First-principles data

V_O in low-density a-InGaZnO$_4$ (5.53 g/cm³), structure 4, 168 atoms per cell by HSE06 (relaxed in HSE06) (remark: a learned potential made the glass; not checked against measurements; corrected for the glass's own relaxation) → long-range E$_m$ from the lowest-energy site in the +2 charge state 1.22 eV